formula & symmetry & system & theory & work function Φ [eV] \\
\hline
RhCoP & P4/nmm & (100) surface, 8.7 Å film & GGA-PBEsol & 5.03 \\